{"formula": "Cu3AsTe4", "sg": "I-42m", "case": "neutral Te vacancy, Te-rich", "xc": "r²SCAN+rVV10", "defect formation enthalpy ΔHf [eV]": 1.5}
{"formula": "AgPdO2", "sg": "P2/m", "case": "neutral O vacancy, O-rich", "xc": "r²SCAN", "defect formation enthalpy ΔHf [eV]": 1.9}
{"formula": "BiMg2O2(PO4)", "sg": "Cmcm", "case": "neutral O vacancy, O-rich", "xc": "r²SCAN", "defect formation enthalpy ΔHf [eV]": 4.6}
{"formula": "zinc-blende GeSi", "case": "neutral Si vacancy, Si-rich", "xc": "r²SCAN", "defect formation enthalpy ΔHf [eV]": 3.1}
{"formula": "Ge2Se3", "sg": "P21/c", "case": "neutral Se vacancy, Se-rich", "xc": "r²SCAN+rVV10", "defect formation enthalpy ΔHf [eV]": 1.3}
{"formula": "Tb3Pt2In3", "sg": "P-62m", "case": "neutral In vacancy, In-rich", "xc": "r²SCAN", "defect formation enthalpy ΔHf [eV]": 1.8}
{"formula": "HfVO4", "sg": "P2/c", "case": "neutral vanadium vacancy, V-rich", "xc": "r²SCAN+U", "defect formation enthalpy ΔHf [eV]": 8.4}
{"formula": "Sr5Bi3O", "sg": "Pnma", "case": "neutral Sr vacancy, Sr-rich", "xc": "r²SCAN", "defect formation enthalpy ΔHf [eV]": 2.7}